DFT results

BrClZr, nanosheet by SG4 => IP 4.24 eV
D019 Ir$_3$Mo, Cr$_{Mo}$ center, 1 out of 6 by hybrid DFT (HSE06) (remark: doubtful: it includes the strain energy of another functional's geometry) => substitution energy 1.97 eV